Computed values

Crystal	Case	Method	Remark	Result
4H-SiC	Mg_Si defect, at a cubic (k) Si lattice site, total spin moment 1 μB in the -1 charge state and 0 μB in the -2 charge state	HSE06	such values missed their lab check	Franck–Condon energy E_FC in final charge state -1, from the ground-state geometry of initial charge state -2 0.33 eV; electron–phonon coupling strength (Huang–Rhys factor) in charge state -1, from the geometry of charge state -2 4.7; effective vibrational energy ħΩ of the charge -1 state along the -1/-2 configuration coordinate 61 meV; Franck–Condon energy E_FC in final charge state -2, from the ground-state geometry of initial charge state -1 0.41 eV; electron–phonon coupling strength (Huang–Rhys factor) in charge state -2, from the geometry of charge state -1 5.3; effective vibrational energy ħΩ of the charge -2 state along the -1/-2 configuration coordinate 69 meV
clean (111) surface of copper	Cl atom (in Cl3Si; bonded to Si; one of 2 alike) of reacted SiCl4 (split into Cl3Si (on Cu) and Cl (on Cu)), areal coverage of 1.14 per square nanometer	r2SCAN ΔSCF on r2SCAN+rVV10 geometries	its lab check passed, but had no case like this; other products may be lower	Cl 2p3/2 core-level binding energy relative to E_F (calibrated against one experimental peak) 199.01 eV
sinoite (Si2N2O)	N_O–V_O center, charge 0, spin 1/2, about Cs symmetry, nucleus: N with 2 Si at 1.69 Å, part of the defect and with the most spin	DD-PBE0 on HSE06 geometries	-	¹⁴N isotropic hyperfine coupling constant 28.6 MHz; dipolar hyperfine coupling T of ¹⁴N (A∥ = A_iso + 2T) 38.5 MHz; ¹⁴N quadrupole coupling constant e²qQ/h 5.47 MHz; spin-up minus spin-down electron count in the atom's Voronoi cell 0.837 electrons
LaScO3 perovskite	P21/c phase, (111) film, biaxial strain of 0%, a ≤ b ≤ c in pseudocubic notation	LDA	not checked against measurements; functionals give different space groups	lattice constant a 3.974 angstrom; b 4.009 angstrom; unit-cell dimension c 4.009 angstrom; volume per formula unit 63.87 Å^3; average M–X–M angle between connected octahedra 148.4 degrees; largest deviation of α, β or γ from 90° 0.5 degrees
(Y, F) co-doped anatase TiO2 (2 Y_Ti + 2 F_O in 8 f.u.)	lowest-energy arrangement identified, zero stress, space group P-1, ideal anatase cell setting with a ≤ b	PBEsol on r2SCAN+rVV10 geometries	not checked against measurements; the anatase cell is partly reconstructed	average oxygen Born charge along a -2.51 e; average Z*_bb(O) -3.06 e; average Born effective charge of O along the c axis -2.84 e; average fluorine Born charge along a -3.51 e; average Z*_bb(F) -0.91 e; average Born effective charge of F along the c axis -0.82 e
a stack of WS2, MoS2 and WS2 (bottom to top) in AbA BcB CbC stacking	sites lettered from the bottom, anions in capitals, strained to a common lattice	r2SCAN+rVV10	not checked against measurements	valence-band maximum (VBM) at Γ vs. vacuum above the slab -5.509 eV; wavefunction weight on layer 1 from the bottom at the valence band edge E_v 22 %; wavefunction weight on layer 2 from the bottom at the valence band edge E_v 51 %; wavefunction weight on layer 3 from the bottom at the valence band edge E_v 27 %; conduction band edge at K with respect to the vacuum level above the slab -4.367 eV; CBM weight on layer 1 from the bottom 0.00 %
bare Ru(0001)	ordered monolayer of the thiol C11H24S (R-SH → RS* + ½ H2, R = undecyl), 3.97 molecules per nm², 1 per cell	optB88-vdW on rev-vdW-DF2 geometries	not checked against measurements	ΔE_rxn per molecule (vs uncoated surface + gas, negative if favourable) -3.27 eV
a-HfO2 (6.7 OH/nm²)	reaction O-H* + ZrCl4 → O-ZrCl3* + HCl, 1.19 nm² periodic slab, gas held at 10 Pa	transition-state theory on HSE06-D3(BJ)//r2SCAN+rVV10	r2SCAN+rVV10 missed its lab check on sticking probabilities; includes a surface proton's move; one patch of a glass that a learned potential made; with estimated vibrations	Arrhenius activation energy at 250 °C, relative to the adsorbed state 0.94 eV; log10 of the rate constant from the adsorbed state in s⁻¹ at 250 °C 3.8; log10(k_−1/s⁻¹) for the reverse step at 250 °C 11.2